Calculated properties

compound & system & theory & minimum O–S interatomic distance in charge state 0 [angstrom] & minimum O–Pb interatomic distance in charge state -2 [angstrom] \\
\hline
galena (PbS) & oxygen interstitial defect (O_i) & HSE06 & 1.63 & 2.30 \\